Calculated properties

When Lu2Ni2In (space group Cmmm) (with the a axis shorter than b) is calculated with RPBE + Boltzmann transport (remark: the same calculation in r2SCAN missed its lab check), the λa at 295 K, electron mean free path from (ρλ)_a/ρph,a is 9.05 nm, the electron mean free path λ along b at 295 K, from the ρλ product and the phonon-limited resistivity is 8.46 nm, the EMFP at 295 K, ∥ c (ρλ product / phonon-limited resistivity) is 8.91 nm, the current-weighted electron MFP along a at 295 K is 9.90 nm, the current-weighted electron mean free path along the b axis at 295 K is 8.98 nm and the λe along c (current-weighted, T = 295 K) is 9.68 nm.
When rhombohedral Ni2AuSn4 (space group R-3m) is calculated with r2SCAN + SOC + Boltzmann transport (remark: the same calculation in r2SCAN missed its lab check), the λa at 295 K, electron mean free path from (ρλ)_a/ρph,a is 13.0 nm, the EMFP at 295 K, ∥ c (ρλ product / phonon-limited resistivity) is 12.2 nm, the current-weighted electron MFP along a at 295 K is 14.0 nm and the λe along c (current-weighted, T = 295 K) is 13.9 nm.